Calculated properties

| compound | symmetry | case | method | result |
|---|---|---|---|---|
| cubic MgLaRh4 | #216 | - | TM | average DOS within approximately ±0.2 eV of the Fermi level 0.956 states/eV per atom |
| Co4Al3Si | P4/mmm | - | r2SCAN | average DOS within approximately ±0.2 eV of the Fermi level 0.306 states/eV per atom; near-EF spin polarization 56.66 %; G_Hill 120.9 GPa; isotropic Young's modulus in the Voigt–Reuss–Hill (VRH) scheme 302.1 GPa; elastic constant C11 324.0 GPa; elastic constant C12 139.1 GPa |
| cubic MgIn3O | #221 | with the lattice vectors of MgY3O | N12 | average DOS within approximately ±0.2 eV of the Fermi level 0.441 states/eV per atom |
| tetragonal Zr2MoRh | #123 | - | HSE06 | average DOS within approximately ±0.2 eV of the Fermi level 0.659 states/eV per atom; average vF 4.072 10⁵ m/s |
| tetragonal Zr4WCr | #123 | - | SCAN+rVV10 | average DOS within approximately ±0.2 eV of the Fermi level 1.296 states/eV per atom; near-EF spin polarization 3.73 %; largest atomic spin magnetic moment 3.254 μB |
| trigonal WTa2V3C3 | #156 | - | PBEsol | average DOS within approximately ±0.2 eV of the Fermi level 0.433 states/eV per atom; G_Hill 138.1 GPa; isotropic Young's modulus in the Voigt–Reuss–Hill (VRH) scheme 351.8 GPa; elastic constant C11 493.6 GPa; elastic constant C12 146.1 GPa; elastic constant C13 143.5 GPa |
| tetragonal Ni2AuCd | #123 | uniaxial strain ∥ [100]: -0.5% | HSE06 | average DOS within approximately ±0.2 eV of the Fermi level 0.371 states/eV per atom; average vF 6.510 10⁵ m/s; total energy per atom referenced to zero strain 0.077 meV/atom; uniaxial stress (tension positive) -0.428 GPa |
| trigonal ordered W0.5Mo0.5SiC2 | #156 | uniaxial strain ∥ [0001]: -1% | WC | average DOS within approximately ±0.2 eV of the Fermi level 0.379 states/eV per atom |
| ZrCdGa2 | P4/mmm | at 1.5 GPa | HSE06 | average DOS within approximately ±0.2 eV of the Fermi level 0.263 states/eV per atom; average vF 8.725 10⁵ m/s |
| rhombohedral SrPdZnGa | #160 | - | PBEsol | average DOS within approximately ±0.2 eV of the Fermi level 0.490 states/eV per atom; average vF 5.131 10⁵ m/s; G_Hill 22.61 GPa; isotropic Young's modulus in the Voigt–Reuss–Hill (VRH) scheme 60.10 GPa; elastic constant C11 125.7 GPa; elastic constant C12 68.45 GPa |
| HfMoGaC | P-3m1 | - | r2SCAN | average DOS within approximately ±0.2 eV of the Fermi level 0.306 states/eV per atom |
| TiTa | P21/m | - | PBEsol | average DOS within approximately ±0.2 eV of the Fermi level 1.449 states/eV per atom; average vF 2.725 10⁵ m/s; free-carrier plasma energy averaged over all directions 4.929 eV; orientation-averaged ρλ product 7.574 10⁻¹⁶ Ω m² |
| Sr2MgAlIn2 | Cm | - | PBEsol+D3(BJ) | average DOS within approximately ±0.2 eV of the Fermi level 0.435 states/eV per atom |
| PbSn | Pmma | - | PBEsol | average DOS within approximately ±0.2 eV of the Fermi level 0.195 states/eV per atom; average vF 6.857 10⁵ m/s |
| trigonal ordered LaPtSb0.5P0.5 | #156 | - | AM05 | average DOS within approximately ±0.2 eV of the Fermi level 0.418 states/eV per atom |
| Ti2CrFe | Fm-3m | - | WC | average DOS within approximately ±0.2 eV of the Fermi level 1.022 states/eV per atom; average vF 3.196 10⁵ m/s; near-EF spin polarization -74.50 %; largest atomic spin magnetic moment 1.706 μB |